Task: estimate the DFT-r2SCAN result for intermetallic Zr$_{3}$Rh$_{2}$Ir (Cmmm).
Answer: stiffness matrix element C$_{11}$ 236 GPa, stiffness matrix element C$_{12}$ 142 GPa, stiffness matrix element C$_{13}$ 173 GPa, stiffness matrix element C$_{22}$ 220 GPa, stiffness matrix element C$_{23}$ 179 GPa and stiffness matrix element C$_{33}$ 206 GPa

Q: What does DFT-r2SCAN give for intermetallic Sc$_{2}$PdGa$_{2}$ (P4/mbm)?
A: The stiffness matrix element C$_{11}$ is 153 GPa, the stiffness matrix element C$_{12}$ is 106 GPa, the stiffness matrix element C$_{13}$ is 68.1 GPa, the stiffness matrix element C$_{33}$ is 146 GPa, the stiffness matrix element C$_{44}$ is 73.0 GPa and the stiffness matrix element C$_{66}$ is 72.4 GPa.

Q: What does r²SCAN+rVV10 give for sodium dipotassium citrate (P$\bar{1}$)?
A: The stiffness matrix element C$_{44}$ is 10.4 GPa, the stiffness matrix element C$_{55}$ is 9.8 GPa, the stiffness matrix element C$_{66}$ is 20.2 GPa, the stiffness matrix element C$_{14}$ is 1.0 GPa, the stiffness matrix element C$_{15}$ is -0.8 GPa and the stiffness matrix element C$_{16}$ is 1.2 GPa.

Task: estimate the r²SCAN+rVV10 result for calcium tin bromide (CaSn$_{2}$Br$_{6}$) (C2/m).
Answer: stiffness matrix element C$_{44}$ 10.3 GPa, stiffness matrix element C$_{55}$ 9.3 GPa, stiffness matrix element C$_{66}$ 15.5 GPa, stiffness matrix element C$_{15}$ 1.8 GPa, stiffness matrix element C$_{25}$ 2.9 GPa and stiffness matrix element C$_{35}$ 4.8 GPa

Q: What does r²SCAN+rVV10 give for LiTcO$_{4}$·3H$_{2}$O (P6$_{3}$mc)?
A: The stiffness matrix element C$_{11}$ is 72.2 GPa, the stiffness matrix element C$_{12}$ is 28.1 GPa, the stiffness matrix element C$_{13}$ is 11.5 GPa, the stiffness matrix element C$_{33}$ is 34.6 GPa and the stiffness matrix element C$_{44}$ is 13.3 GPa.

Task: estimate the DFT-r2SCAN result for intermetallic MoCo$_{2}$Rh (Cmcm).
Answer: stiffness matrix element C$_{44}$ 104 GPa, stiffness matrix element C$_{55}$ 110 GPa and stiffness matrix element C$_{66}$ 137 GPa

Task: estimate the DFT-r2SCAN result for zirconium telluride (Zr$_{5}$Te$_{4}$) (I4/m).
Answer: stiffness matrix element C$_{11}$ 107 GPa, stiffness matrix element C$_{12}$ 60.8 GPa, stiffness matrix element C$_{13}$ 49.2 GPa, stiffness matrix element C$_{33}$ 120 GPa, stiffness matrix element C$_{44}$ 47.5 GPa and stiffness matrix element C$_{66}$ 31.0 GPa

Q: What does DFT-r2SCAN give for intermetallic Ba$_{4}$Mg$_{3}$In$_{2}$ (C2/m)?
A: The stiffness matrix element C$_{46}$ is -1.6 GPa.

Q: What does DFT-r2SCAN give for Zn5In (C2/m)?
A: The stiffness matrix element C$_{44}$ is 29.0 GPa, the stiffness matrix element C$_{55}$ is 19.9 GPa, the stiffness matrix element C$_{66}$ is 10.2 GPa, the stiffness matrix element C$_{15}$ is -30.1 GPa, the stiffness matrix element C$_{25}$ is -1.4 GPa and the stiffness matrix element C$_{35}$ is -13.0 GPa.

Q: What does r²SCAN+U give for Sr3Fe2HfO9 (P-3m1)?
A: The stiffness matrix element C$_{11}$ is 295 GPa, the stiffness matrix element C$_{12}$ is 98.1 GPa, the stiffness matrix element C$_{13}$ is 96.7 GPa, the stiffness matrix element C$_{33}$ is 293 GPa, the stiffness matrix element C$_{44}$ is 94.2 GPa and the stiffness matrix element C$_{14}$ is 4.5 GPa.

Task: estimate the DFT-r2SCAN result for Pd8GaAs2 (Immm).
Answer: stiffness matrix element C$_{11}$ 213 GPa, stiffness matrix element C$_{12}$ 122 GPa, stiffness matrix element C$_{13}$ 161 GPa, stiffness matrix element C$_{22}$ 224 GPa, stiffness matrix element C$_{23}$ 114 GPa and stiffness matrix element C$_{33}$ 180 GPa

Q: What does DFT-r2SCAN give for intermetallic Co$_{5}$Al$_{3}$ (Cmmm)?
A: The stiffness matrix element C$_{11}$ is 289 GPa, the stiffness matrix element C$_{12}$ is 140 GPa, the stiffness matrix element C$_{13}$ is 140 GPa, the stiffness matrix element C$_{22}$ is 370 GPa, the stiffness matrix element C$_{23}$ is 60.0 GPa and the stiffness matrix element C$_{33}$ is 371 GPa.

Q: What does DFT-r2SCAN give for intermetallic W$_{4}$Mo$_{4}$Cr (Fmmm)?
A: The stiffness matrix element C$_{44}$ is 124 GPa, the stiffness matrix element C$_{55}$ is 166 GPa and the stiffness matrix element C$_{66}$ is 123 GPa.

Task: estimate the DFT-r2SCAN result for nickel zinc silicide (Ni$_{2}$ZnSi$_{2}$) (P$\bar{3}$m1).
Answer: stiffness matrix element C$_{11}$ 260 GPa, stiffness matrix element C$_{12}$ 103 GPa, stiffness matrix element C$_{13}$ 110 GPa, stiffness matrix element C$_{33}$ 392 GPa, stiffness matrix element C$_{44}$ 62.9 GPa and stiffness matrix element C$_{14}$ -5.6 GPa

Task: estimate the DFT-r2SCAN result for intermetallic Y$_{4}$PdAl (F$\bar{4}$3m).
Answer: stiffness matrix element C$_{11}$ 102 GPa, stiffness matrix element C$_{12}$ 42.7 GPa and stiffness matrix element C$_{44}$ 26.0 GPa

Q: What does DFT-r2SCAN give for PtAlGe (F-43m)?
A: The stiffness matrix element C$_{11}$ is 171 GPa, the stiffness matrix element C$_{12}$ is 123 GPa and the stiffness matrix element C$_{44}$ is 37.2 GPa.